Formula	Space group	Method	Conduction-band effective mass [m0]
C<sub>16</sub>H<sub>24</sub>Mn<sub>2</sub>N<sub>2</sub>O<sub>10</sub>	#2	r²SCAN+rVV10	4.40